Computed values

Formula	Symmetry	Case	Functional	Remark	Result
silicon diffusing along a symmetric Σ3 (112)[1-10] tilt grain boundary in BCC molybdenum	-	-	r2SCAN meta-GGA	this method missed its lab check	segregation energy from the Mo lattice interior, most stable bulk site as reference (negative = stable segregation) -0.19 eV
wurtzite GaN	P63mc, no. 186	pair made of Ge incorporated on the Ga sublattice and a Ga vacancy, net spin 2 μB at charge 0 and 1 μB at charge -1	DD-r2SCAN	such values missed their lab check	reorganisation energy λ for q = 0, starting at the q = -1 equilibrium geometry 0.58 eV; Huang–Rhys S of the final charge state 0 after a vertical transition at the geometry of charge state -1 13; effective vibrational quantum ħΩ at charge 0 along the generalized coordinate Q between charge states 0 and -1 37 meV; reorganisation energy λ for q = -1, starting at the q = 0 equilibrium geometry 0.65 eV; Huang–Rhys S of the final charge state -1 after a vertical transition at the geometry of charge state 0 14; effective vibrational quantum ħΩ at charge -1 along the generalized coordinate Q between charge states 0 and -1 40 meV
cubic Y2O3	Ia-3, no. 206	Zr incorporated on the Y sublattice, charge 0, spin 1/2, on the Y site with 6 O at a mean 2.28 Å, about C3 symmetry, nucleus: O with 4 Y at 2.24 to 2.31 Å, 4.09 Å from the atom with the most spin, mean of 3 alike	r2SCAN on HSE06 geometries	-	¹⁷O quadrupole coupling constant -0.86 MHz; integrated spin magnetization in the atom's Voronoi volume 0.036 electrons
V-doped InGaZnO4 (R3m, 11.1% of Ga sites substituted, 1.4×10²¹ cm⁻³)	-	crystal with Ga and Zn in separate layers, periodic array of neutral dopants, at the undoped r2SCAN lattice, site symmetry m, no spin-orbit coupling	LAK on r2SCAN geometries	not checked against measurements; another form is close in energy, and other methods may prefer it; one dopant per cell can't show mixed charge states	number of delocalized host-band carriers per dopant atom 0.00
amorphous In-Ga-Zn oxide (In:Ga:Zn = 2:3:1)	-	Ga atom (bonded to 4 O; 2.41 Å from the defect) at interstitial H (charge -1; as a hydroxyl; nearest metals Ga at 2.4 Å, Ga at 2.8 Å, Zn at 2.8 Å, In at 2.9 Å and In at 3.1 Å)	HSE06 on r2SCAN geometries	such values missed their lab check; a learned potential made the glass; it may ionize in a larger cell; metals trap two of the electrons, and in HSE06 such forms are almost never as stable as charge +1; includes a lasting rearrangement of the glass	⁷¹Ga quadrupole coupling C_Q (eQV_zz/h) 15.4 MHz
amorphous Ga-Zn-O with Ga:Zn = 1:1	-	Zn atom (bonded to 4 O at 1.88 to 2.11 Å), defect-free, quenched sample 7	r2SCAN meta-GGA	such values missed their lab check; a learned potential made the glass	⁶⁷Zn quadrupolar coupling constant C_Q 22.8 MHz; ηQ 0.87
sixfold-coordinated site on ScF3(100)	-	reaction Sc(HCOO)3* → Sc vacancy + Sc(HCOO)3(g) at a top Sc atom (originally bonded to 6 F), 1.62 nm² cell	RPBE//r2SCAN+rVV10	not checked against measurements; a state may be metastable; includes a rearrangement of the surface; the vacancy's form may be peculiar to r2SCAN+rVV10	etch product desorption energy 3.36 eV
gaseous GeMe3F	-	name: fluorotrimethylgermane	binary-encounter-Bethe (BEB) theory on G0W0 levels//ωB97X-D3(BJ)	this method missed its lab check	maximum total EI cross section 13.7 Å²
S-adsorbed NiSi(010) (7.1 atoms/nm² on the bare surface, Pnma setting with b shortest)	-	reaction S(g) → S(surface), 1.13 nm² cell	r2SCAN+rVV10	not checked against measurements; a rebuilt layer, which a real surface needn't reach; the starting surface has a lower form	coverage-averaged reaction energy, 0 → this coverage -4.94 eV
clean TiN(100)	-	band of the umbrella of CH3 bonded to Si (3 modes per cell) at the reacting site after the step SiMe3Cl → SiMe3* + Cl*, 1.2 nm² cell	DFT (PBEsol)	not checked against measurements; the product may have lower forms	surface-normal component of the infrared intensity per cell 16 km/mol
Ge(111)-Cl surface with 3.2 nm⁻² of additional adsorbed Cl on top of one Cl per top Ge atom	-	reaction 1/2 Cl2(g) → Cl(surface), 1.25 nm² cell	r2SCAN+rVV10	this method missed its lab check on metals; a rebuilt layer, which a real surface needn't reach	coverage-averaged reaction energy, 0 → this coverage -0.78 eV; average reaction energy from 1.6 per nm² to this coverage -0.97 eV
clean diamond (001) 2x1	-	neutral Al atom on C's site, 1.01 nm² cell	rev-vdW-DF2//r2SCAN+rVV10	r2SCAN+rVV10 missed its lab check; a structure isn't fully relaxed; its electronic state is in doubt	E_seg, 9th → 4th layer, between dimer rows (negative if favorable) -1.97 eV
amorphous In-Ga-Zn oxide (In:Ga:Zn = 1:3:2)	-	O atom (bonded to 2 Ga and 1 Zn; 3.41 Å from the defect) at an O vacancy with one H 3.9 Å away (charge -1; as H on metal; the missing O was bonded to 2 Ga and 1 Zn; the metals nearest to the vacant site are Zn at 1.2 Å, Ga at 1.8 Å, Ga at 2.2 Å, Zn at 3.1 Å and Zn at 3.6 Å)	r2SCAN meta-GGA	not checked against measurements; a learned potential made the glass; metals trap two of the electrons, and in HSE06 such forms are almost never as stable as charge +1; includes a lasting rearrangement of the glass; without the cell's charged background, about 0.2 eV higher per unit of positive charge; with the core hole its sign may differ	initial-state O 1s core-level binding energy shift relative to the O average in the defect-free film -0.34 eV; defect-induced initial-state shift in the O 1s binding energy of the same atom 0.17 eV
the gas-phase abstraction RuCl4 + CH3 → RuCl3 + CH3Cl	-	-	CCSD(T)//ωB97X-D3(BJ)	the same calculation in ωB97M-V missed its lab check on transition metals' reaction enthalpies; a ground state's spin is unsure	ΔH_rxn at 298 K -118.1 kJ/mol
transition structure for IrH2(OH)(PF3)3 formation from IrH(PF3)3 and H2O by gas-phase oxidative addition	-	singlet path	ωB97X-D3(BJ)	-	breaking O–H bond length 1.40 Å; O–H Mayer BO (bond being broken) 0.35; incipient Ir–O bond distance 2.17 Å; forming-bond Ir-O Mayer BO 0.50; incipient Ir–H bond distance 1.67 Å; forming-bond Ir-H Mayer BO 0.54
amorphous GeSe2	-	reaction Se-Se + H2 → Se-H + H-Se of one molecule with one Se-Se bond, at one 2.31 Å bond picked for a low transition state and for a low product, with the attacked Se bonded to 1 Se and 1 Ge, and the leaving Se to 1 Se and 1 Ge at an angle of 100° to the bond, in the product	r2SCAN+rVV10	a learned potential made the glass	separation between the attacked Se and the departing Se 3.80 Å; distance of the molecule's attacking hydrogen atom from the attacked selenium atom 1.50 Å; distance d(H–H) between the molecule's attacking atom and the atom being transferred 3.25 Å; internuclear distance r from the migrating H to the leaving-group Se 1.47 Å
4H-SiC	P63mc, no. 186	pair made of Ga incorporated on the Si sublattice and a H interstitial defect, 4H polytype, charge -1, spin 1/2, on the quasi-cubic site of Si, about Cs symmetry, nucleus: H with 3 Si at 1.95 to 2.00 Å and 3 C at 2.07 to 2.11 Å, part of the defect and with the most spin	PBEsol on HSE06 geometries	this charge is never the stable one	isotropic ¹H HFCC a_iso 878 MHz; ¹H anisotropic hyperfine constant b (A∥ = a + 2b) 0.43 MHz; integrated spin magnetization in the atom's Voronoi volume 0.420 electrons
hydroxylated (0001) slab of hexagonal La2O3 bearing 10.0 OH per square nanometer of surface	-	reaction O-H* + AlEt3 → O-AlEt2* + C2H6 (first ligand exchange), 1.20 nm² cell	HSE06-D3(BJ)//r2SCAN+rVV10	not checked against measurements	E_ads of the unreacted molecule (negative = bound) -2.65 eV; reaction energy ΔE, separated reactants → separated products -3.56 eV; reaction energy at the most stable site found, from separated reactants to separated products -3.66 eV; energy of the adsorbed products relative to the separated reactants, before desorption -3.93 eV; desorption energy of the gaseous product 0.38 eV
GaN with dual cation substitution by Li (12.5%) and Si (25%) in the layered-hexagonal (h-BN-type) phase, layers held planar	-	stress-free, one quasi-random Ga30Si12Li6N48 cell	r2SCAN+rVV10	-	mean net Bader charge of Ga 1.71 e; mean net Bader charge of Li 0.88 e; mean net Bader charge of Si 3.13 e; mean net Bader charge of N -1.96 e
amorphous In-Zn-O with In:Zn = 1:5	-	O atom (bonded to 1 In and 3 Zn; 2.90 Å from the defect) at an O vacancy holding one H (charge -1; as H on metal; the missing O was bonded to 4 Zn; nearest metals Zn at 1.9 Å, Zn at 1.9 Å, Zn at 2.0 Å, Zn at 2.5 Å and In at 3.0 Å)	LAK on r2SCAN geometries	such values missed their lab check; a learned potential made the glass; it may ionize in a larger cell; metals trap two of the electrons, and in HSE06 such forms are almost never as stable as charge +1	¹⁷O quadrupolar coupling constant C_Q 3.09 MHz
reaction SbCl2(NiPr2)(g) → SbCl(NiPr2)(g) + Cl(g)	-	-	B2GP-PLYP-D3(BJ)//ωB97X-D3(BJ)	not checked against measurements	BDE at 0 K 3.50 eV
HfN	Fm-3m	C trapped at a vacancy of N, C next to 6 Hf	PBEsol on rescaled r2SCAN geometries	not checked against measurements	vacancy trapping energy of interstitial carbon neglecting zero-point energy (positive when trapping is favorable) 6.32 eV; Eb(C–vacancy) for interstitial C (positive = bound, incl. r²SCAN ZPE) 6.32 eV
beryllium- and silicon-codoped wurtzite GaN, with 4.17% and 4.17% of cation sites occupied, respectively	-	stress-free, one quasi-random Ga44Be2Si2N48 cell	r2SCAN+rVV10	this method missed its lab check	high-frequency dielectric constant perpendicular to the c axis 5.29; high-frequency dielectric constant parallel to the c axis 5.45
pristine β-Ga2O3(010)	-	C atom (in C4H12NSi; bonded to 3 H and N; 2.3 Å above the adsorbate-free surface's top heavy atom) of reacted SiMe2(NMe2)2 (split into C4H12NSi (on Ga and O) and C2H6N (on Ga)), coverage 0.73 per nm²	r2SCAN ΔSCF on r2SCAN+rVV10 geometries	not checked against measurements; the surface is metastable, as it has a lower form; other products may be lower	C 1s core-level shift with respect to C bound to 3 H and N in gaseous bis(dimethylamino)dimethylsilane 0.28 eV; C 1s core-electron binding-energy shift excluding final-state effects, relative to C coordinated by 3 H and N in gas-phase SiMe₂(NMe₂)₂ 1.38 eV; core-hole screening component of the C 1s XPS chemical shift (relative to C with 3 H and one N as bonded neighbors in SiMe2(NMe2)2 vapor) -1.10 eV